Calculated properties

According to ωB97M-V//ωB97X-D3(BJ), gaseous As(SMe)3 (name: tris(methanethiolato)arsine) has a cation relaxation energy (E_relaxed − E_neutral geometry) of -0.36 eV.
At the r2SCAN on HSE06 geometries level, a Bi substitutional neighboring a Pt substitutional in Si (charge 0, spin 1/2, about Cs symmetry, nucleus: Si with 3 Si at 2.34 Å and 1 Bi at 2.62 Å, 4.34 Å from the atom with the most spin, mean of 2 alike) (remark: the ground state is unsure; the isotropic part lacks core polarization) shows a ²⁹Si isotropic hyperfine coupling constant of -13.7 MHz and a silicon-29 dipolar hyperfine coupling constant (A∥ − A_iso)/2 of -4.89 MHz.